{"formula": "GaAl3N3As", "sg": "Cm", "xc": "DFT (r2SCAN)", "atomic volume [A^3/atom]": 13.3}
{"formula": "trigonal IrLiTe₂", "sg": "P3̄m1, #164", "xc": "DFT-PBEsol", "formation energy per atom [eV atom⁻¹]": -0.51}
{"formula": "tetragonal NiZrHf₂", "sg": "P4/mmm, #123", "xc": "DFT (r2SCAN)", "average DOS within approximately ±0.2 eV of the Fermi level [states/eV per atom]": 0.869, "avg. Fermi velocity vF [10⁵ m/s]": 3.181, "Drude plasma energy ħω_p averaged over directions [eV]": 4.036, "ab-plane unscreened plasma frequency [eV]": 4.135, "free-carrier plasma energy in the c direction [eV]": 3.831, "(ρλ)_avg over directions [10⁻¹⁶ Ω m²]": 12.01}
{"formula": "Li3Zr3Pd2PtGa3", "sg": "Imm2", "xc": "optB88-vdW", "remark": "doubtful", "orientationally averaged effective hole mass (harmonic average) [mₑ]": 0.845}
{"formula": "tetragonal ZnSiN₂", "sg": "I4̄2d, #122", "case": "+2% equibiaxial strain in (110), other strain components zero", "xc": "HISS", "frequency of the lowest Γ-point optical mode (negative values denote imaginary frequencies) [cm^-1]": 186.4}
{"formula": "orthorhombic Ag₂Au₂Mg₄SrBa", "sg": "Amm2, #38", "xc": "DFT (LDA)", "atomic volume [A^3/atom]": 23.4}
{"formula": "orthorhombic PbSnGe₄", "sg": "Imm2, #44", "xc": "hybrid DFT (HSE06)", "formation energy per atom [eV atom⁻¹]": 0.14}
{"formula": "rhombohedral ZnHgSeTe", "sg": "R3m, #160", "xc": "SevenNet-l3i5+D3(BJ) (machine-learned potential)", "elastic tensor component C44 [GPa]": 11.45, "Voigt-Reuss-Hill Poisson ratio ν_VRH": 0.370, "longitudinal sound velocity vl (polycrystalline) [km/s]": 3.152, "polycrystalline transverse sound velocity [km/s]": 1.432, "θD^el [K]": 156.8}